Calculated properties

Formula & Symmetry & System & Theory & Remark & Result \\
\hline
Si dangling bond with N_3 back-bonding and an added S, near the SiO₂-on-Si₃N₄ interface & - & 6.8 Å into the a-Si₃N₄ from interface 1 & DFT-r2SCAN & one site in one model; a nearby site is lower; a lower state of another sort isn't counted; the site was built around H, so may be tight; a lower structure may be missing; the passivant also bonds to other atoms; its rebonding leaves an atom further out short of a bond; not checked against measurements & binding energy (positive if bound) relative to a free S atom (charge 0 before and after) 3.36 eV \\
Ga vacancy near the Si₃N₄ interface on both polar faces of Al₀.₂₅Ga₀.₇₅N & - & at 5.8 Å into Al₀.₂₅Ga₀.₇₅N off interface 1, the Al₀.₂₅Ga₀.₇₅N (0001) metal-polar face bordering Si₃N₄, with bonds to 4 N & DFT-HSE06 & one site in one model; the defect moves or rebonds away from this site; this method missed its lab check & isotropic N-14 hyperfine coupling of the atom with the most spin (charge state +2) 59.9 MHz \\
polar Pca2_1 Hf₀.₅Zr₀.₅O₂(001) slab between the (110) faces of two molybdenum electrodes shorted together & - & 8 cation planes thick, ordered alloy, bcc Mo strained to fit the film, abrupt single-domain model, polarization counted from cubic fluorite, with Sr in place of all the outermost cations and 1 O removed for each outermost cation at its top interface, polarized away from the top interface & HSE06 band edges on the r2SCAN+rVV10 line-up & this method missed its lab check & electron barrier (interface that the polarization points away from) 2.65 eV; electron barrier (interface that the polarization points toward) 1.94 eV; hole barrier (interface that the polarization points away from) 3.12 eV; hole barrier (interface that the polarization points toward) 3.83 eV \\
MgO & - & Zr_Mg center, charge state +1, 1 unpaired electron & r2SCAN + T-matrix & not checked against measurements; the defect's scattering is probably a little low; a charged defect's resonance can depend on the cell's size; leaves out scattering by the defect's spin or reorientation & lowest resonant phonon-scattering frequency (sharp or broad, from the scattering phase shifts) 5.2 THz \\
substitutional Ir at the Ti site 2.8 Å below the Si/Ti-terminated C54-TiSi₂(131) surface & - & crystal axes a, b, c in order of increasing length & rev-vdW-DF2 & this method missed its lab check on pure metals & substitution energy (Ir taken from solid Ir, Ti returned to solid Ti) 0.75 eV; segregation energy (from the like site 4.6 Å deep, negative if this site is favored) 0.23 eV \\
NaCl-type GaN with 8.33% Be and 8.33% Ge substitution on the cation sublattice & - & cell and ions relaxed to zero stress, single Ga₄₀Be₄Ge₄N₄₈ SQS cell & DFT-PBEsol & not checked against measurements & lattice constant a 4.211 Å \\
F-terminated m-HfO₂(1̄11) (18.3 F nm⁻²) & - & surface F atom (bonded to Hf; 0.4 Å below the adsorbate-free surface's top heavy atom) beside intact adsorbed AlMe2Cl, 0.76 nm⁻² coverage & r2SCAN on r2SCAN+rVV10 geometries & the surface is metastable, as it has a lower form; a bond of the surface opens & Bader charge of F (ground state) -0.68 e; Bader charge of F (with the core hole, counting its charge) 0.04 e \\
clean InP (110) & - & neutral Si atom on P's site, in-plane supercell area 1.47 nm² & RPBE//r2SCAN+rVV10 & r2SCAN+rVV10 missed its lab check & segregation energy from the sixth atomic layer to the top atomic layer (negative if favourable) -0.21 eV; segregation energy from the sixth atomic layer to the second atomic layer (negative if favourable) -0.06 eV; segregation energy from the sixth atomic layer to the third atomic layer (negative if favourable) 0.02 eV; segregation energy from the sixth atomic layer to the fourth atomic layer (negative if favourable) -0.02 eV \\
trivalent Ge center back-bonded to two Ge atoms and one O atom near the Ge(001)/HfO₂ interface & - & 0.4 Å into the Ge from interface 2, the lower (001) face of Ge against HfO2, total charge 0, reaction: Ge-H + H2O → Ge-OH + H2 & DFT-HSE06 & one path at one site in one model; an end point may not be fully relaxed; may include a change elsewhere in the stack; more than one step, with one saddle converged; not checked against measurements & energy of the transition state relative to the neutral passivated site alone and H2O in the gas 0.44 eV \\
ZnSnO₃ (amorphous) & - & one Ne atom & r2SCAN on r2SCAN+rVV10 geometries & not checked against measurements; a learned potential made the glass; in some cells the energy may include a settling of the glass, or a lower site may be missing, or the gas only turns or shifts at the saddle & barrier to diffusion (highest point of the easiest path through the glass, relative to the lowest site, median over 3 cells) 1.59 eV \\
Cu & Fm3̄m & (111) cleavage through a layer of substitutional S on Cu sites, sulfur sheet concentration 6.03/nm², equivalent to 1 in every 3 primitive planar cells, neutral supercell, split at an interlayer distance of 2.06 Å & r2SCAN+rVV10 on r2SCAN geometries & not checked against measurements & relaxed work of separation (both faces together) 2.16 J/m² \\
VN & P-6m2 & dissolved Sn, rich limits set by the pure elements or spontaneous vacancies, ignoring other compounds & RPBE on r2SCAN geometries & the same calculation in r2SCAN missed its lab check; this route is in doubt & equilibrium activation energy of diffusion by V vacancies, from its most stable site (V-rich) 5.95 eV; equilibrium activation energy of diffusion by N vacancies, from its most stable site (V-rich) 6.87 eV; equilibrium activation energy of diffusion by V vacancies, from its most stable site (N-rich) 4.00 eV; equilibrium activation energy of diffusion by N vacancies, from its most stable site (N-rich) 12.71 eV \\